{"compound": "Ag5In", "space_group": "No. 189", "method": "r²SCAN+rVV10", "density of states within about 0.2 eV of the Fermi level [states/eV per atom]": 0.261}
{"compound": "A15 Cr3Si", "system": "-1.2% (110) biaxial strain", "method": "v2-sregTM", "density of states within about 0.2 eV of the Fermi level [states/eV per atom]": 0.670}
{"compound": "NbW4Mo", "space_group": "No. 12", "system": "under uniaxial strain of -3% in the [010] direction", "method": "GGA-PBEsol", "density of states within about 0.2 eV of the Fermi level [states/eV per atom]": 0.414, "energy relative to the unstrained cell [meV/atom]": 14.83, "uniaxial stress, positive in tension [GPa]": -9.928}
{"compound": "hcp Cd", "space_group": "P63/mmc", "system": "at 3 GPa", "method": "r²SCAN+SOC", "density of states within about 0.2 eV of the Fermi level [states/eV per atom]": 0.198, "mean Fermi velocity [10⁵ m/s]": 15.09}
{"compound": "MgLu3O", "space_group": "No. 221", "method": "r2SCAN meta-GGA", "density of states within about 0.2 eV of the Fermi level [states/eV per atom]": 0.477, "shear modulus (Hill average) [GPa]": 55.76, "Young's modulus (Hill average) [GPa]": 135.9, "elastic constant C11 [GPa]": 142.3, "elastic constant C12 [GPa]": 49.59, "elastic constant C44 [GPa]": 63.06}
{"compound": "Au2PtIn", "space_group": "No. 139", "method": "r2SCAN meta-GGA", "density of states within about 0.2 eV of the Fermi level [states/eV per atom]": 0.342, "mean Fermi velocity [10⁵ m/s]": 10.04, "Drude plasma energy (mean over directions) [eV]": 7.333, "Drude plasma energy (in the basal plane) [eV]": 7.324, "Drude plasma energy (along c) [eV]": 7.351, "resistivity times mean free path, ρλ (mean over directions) [10⁻¹⁶ Ω m²]": 9.522}
{"compound": "Sc4InAl", "space_group": "No. 187", "method": "r²SCAN+SOC", "density of states within about 0.2 eV of the Fermi level [states/eV per atom]": 1.258}
{"compound": "SrNiSiN", "space_group": "No. 129", "method": "r²SCAN+rVV10", "density of states within about 0.2 eV of the Fermi level [states/eV per atom]": 0.326}